Computed values

At the LAK on r2SCAN geometries level, a Ga atom (bonded to 4 O; 3.24 Å from the defect) at interstitial H (charge -1; as a hydroxyl; nearest metals In at 2.6 Å, Zn at 2.6 Å, Ga at 3.0 Å, Ga at 3.0 Å and Ga at 3.1 Å) in low-density a-InGaZnO4 model with ρ = 5.24 g·cm⁻³ (remark: such values missed their lab check; a learned potential made the glass; metals trap two of the electrons, and in HSE06 such forms are almost never as stable as charge +1) shows a quadrupole coupling C_Q of ⁷¹Ga of -21.3 MHz.

At the DFT-r2SCAN level, a Ga atom (bonded to 4 O; 2.58 Å from the defect) at an O vacancy holding one H (charge +1; as H on metal; the missing O was bonded to 3 Ga; nearest metals Ga at 1.7 Å, Ga at 2.5 Å, Ga at 2.6 Å, Ga at 3.6 Å and Ga at 3.6 Å) in amorphous Ga2O3 (remark: such values missed their lab check; a learned potential made the glass; includes a lasting rearrangement of the glass) shows a quadrupole coupling C_Q of ⁷¹Ga of 17.4 MHz and a field-gradient asymmetry η of 0.40.